Formula & Symmetry & Case & Functional & Remark & Result \\
\hline
substitutional Zn at the Ir site 0.6 Å below the Si-terminated IrSi(011) surface & - & axes b < a < c & RPBE on rescaled rev-vdW-DF2 geometries & the same calculation in rev-vdW-DF2 missed its lab check on pure metals; reference state: a whole plane shifted sideways, so it may depend on the slab's size & energy change on moving the impurity to this site from an equivalent site 3.5 Å below the surface -0.13 eV \\
Cu & Fm-3m & Zr on Cu's site at the coherent twin boundary on (111) & PBEsol on r2SCAN geometries & not checked against measurements & ΔE$_{seg}$ (site adjacent to the fault plane, nearest position, negative = segregation favored) 0.005 eV; segregation energy at the lowest-energy site near the fault (negative = bound) -0.022 eV \\
intermetallic RuAl & Pm-3m & vanadium on a ruthenium site at an antiphase domain boundary lying on (110), with a shift of 1/2[1-11], after sliding sideways from the ideal structure & RPBE on r2SCAN geometries & not checked against measurements; the reference site may not be converged; the guest's magnetic state differs between sites & ΔE$_{seg}$ (site adjacent to the fault plane, nearest position, negative = segregation favored) -0.212 eV \\
Rh & Fm-3m & Ti substituting for Rh at an intrinsic stacking fault (ISF) on (111) & PBEsol on r2SCAN geometries & not checked against measurements & ΔE$_{seg}$ (site adjacent to the fault plane, nearest position, negative = segregation favored) -0.188 eV \\
GaSb & F-43m & Sn on Ga's site at the antiphase boundary on (110), charge +1 & PBEsol on rescaled r2SCAN geometries (VASP) & not checked against measurements & ΔE$_{seg}$ (site adjacent to the fault plane, nearest position, negative = segregation favored) -0.165 eV \\
AlN (aluminum nitride) & P6$_3$mc & C substituting for N at an IDB*-type inversion domain boundary on (10-10), charge -1 & r2SCAN & not checked against measurements & ΔE$_{seg}$ (site adjacent to the fault plane, nearest position, negative = segregation favored) 0.068 eV; segregation energy at the lowest-energy site near the fault (negative = bound) -0.036 eV \\
substitutional Cl at the Si site 2.1 Å below the Sc-terminated ScSi(010) surface & - & axes c < a < b & RPBE on rescaled rev-vdW-DF2 geometries & the same calculation in rev-vdW-DF2 missed its lab check on pure metals; run without spin, though it may be magnetic; reference state: run without spin, though it may be magnetic & energy change on moving the impurity to this site from an equivalent site 5.4 Å below the surface -0.25 eV \\
Ru & Fm-3m & Cd substituting for Ru at an intrinsic stacking fault (ISF) on (111) & RPBE on rescaled r2SCAN geometries (VASP) & not checked against measurements; the reference site may not be converged & ΔE$_{seg}$ (site adjacent to the fault plane, nearest position, negative = segregation favored) 0.707 eV; segregation energy at the lowest-energy site near the fault (negative = bound) -0.093 eV \\